{"formula": "Ta3Co2Ni4Ga3", "sg": "I4/mmm", "xc": "r2SCAN", "formation energy from the elements [eV/atom]": -0.4}
{"formula": "TiAl3-type TaNi3", "xc": "PBE", "formation energy from the elements [eV/atom]": -0.4}
{"formula": "MgAl2", "sg": "I41/amd", "xc": "r2SCAN", "formation energy from the elements [eV/atom]": 0.0}
{"formula": "tantalum diselenide", "sg": "P63/mmc", "xc": "vdW-DF-cx", "formation energy from the elements [eV/atom]": -0.8}
{"formula": "K2CoI4", "sg": "I-42m", "xc": "r2SCAN", "formation energy from the elements [eV/atom]": -1.0}
{"formula": "CoNiSi", "sg": "P-62m", "xc": "PBE", "formation energy from the elements [eV/atom]": -0.4}
{"formula": "Ni3Zn", "sg": "Pm-3m", "xc": "PBE", "formation energy from the elements [eV/atom]": -0.1}
{"formula": "Gd2CO", "sg": "I41/amd", "xc": "r2SCAN", "formation energy from the elements [eV/atom]": -1.8}
{"formula": "LaTh2PS4", "sg": "Pna21", "xc": "r2SCAN+rVV10", "formation energy from the elements [eV/atom]": -2.2}
{"formula": "NaEuZnO3", "sg": "P63mc", "xc": "r2SCAN", "formation energy from the elements [eV/atom]": -2.2}
{"formula": "antiperovskite Ca3PbO", "sg": "Pm-3m", "xc": "r2SCAN", "formation energy from the elements [eV/atom]": -1.8}
{"formula": "Ru2B", "sg": "Pnnm", "xc": "PBE", "formation energy from the elements [eV/atom]": 0.0}
{"formula": "tetragonal zirconium oxysulfide", "xc": "r2SCAN", "formation energy from the elements [eV/atom]": -2.8}
{"formula": "UOCl3", "sg": "P42/mnm", "xc": "r2SCAN+rVV10", "formation energy from the elements [eV/atom]": -2.4, "experiment": "UOCl3 (phase not stated): formation enthalpy -1163 kJ/mol (298 K)"}
{"formula": "NaCa4Mg4In", "sg": "P4/m", "xc": "r2SCAN", "formation energy from the elements [eV/atom]": -0.1}
{"formula": "CaNi2SiP2", "sg": "I4/mmm", "xc": "r2SCAN", "formation energy from the elements [eV/atom]": -0.3}
{"formula": "HgMo2F6", "sg": "Fm-3m", "xc": "r2SCAN+U", "formation energy from the elements [eV/atom]": -2.3}
{"formula": "lead dioxide", "sg": "Pnma", "xc": "r2SCAN", "formation energy from the elements [eV/atom]": -0.9, "experiment": "PbO2 (P42/mnm): formation enthalpy -276.65 kJ/mol (298 K)"}
{"formula": "Gd2MnCl", "sg": "P63/mmc", "xc": "PBE", "formation energy from the elements [eV/atom]": -0.7}
{"formula": "Hf2N2S", "sg": "P-3m1", "xc": "r2SCAN", "formation energy from the elements [eV/atom]": -2.0}
{"formula": "RbFeS2", "sg": "C2", "xc": "r2SCAN+rVV10", "formation energy from the elements [eV/atom]": -0.9}
{"formula": "Y2Co3", "sg": "Cmce", "case": "spin polarisation off", "xc": "r2SCAN", "formation energy from the elements [eV/atom]": 0.1}
{"formula": "Sr2ScOsO6", "sg": "P21/c", "xc": "r2SCAN+rVV10", "formation energy from the elements [eV/atom]": -2.9}
{"formula": "platinum(II) oxide", "sg": "P42/mmc", "xc": "rev-vdW-DF2", "formation energy from the elements [eV/atom]": -0.3, "experiment": "formation enthalpy -71.18 kJ/mol (298 K)"}